Q: What does MACE-MPA-0 (machine-learned potential) give for Cr5Co (space group Cmmm) (remark: not the ground state)?
A: The shear modulus (VRH average) is 101.9 GPa, the Hill Young's modulus E<sub>H</sub> is 255.6 GPa, the Poisson's ratio (Hill) is 0.254, the polycrystalline longitudinal sound velocity is 6.359 km/s, the aggregate shear-wave velocity V<sub>S</sub> is 3.653 km/s and the Debye temperature from elastic constants is 534.3 K.

Q: What does MACE-MPA-0 (machine-learned potential) give for VMnCoNi (space group Pmmm)?
A: The shear modulus (VRH average) is 105.3 GPa, the Hill Young's modulus E<sub>H</sub> is 262.2 GPa, the Poisson's ratio (Hill) is 0.245, the polycrystalline longitudinal sound velocity is 6.192 km/s, the aggregate shear-wave velocity V<sub>S</sub> is 3.601 km/s and the Debye temperature from elastic constants is 528.2 K.